r2SCAN meta-GGA gives tetragonal MnNb2Si2 in P4/mbm a formation energy per atom of -0.61 eV atom⁻¹.